In3AlN3P (P3m1) / rMS-RPBEl / calculated band gap 0.00 eV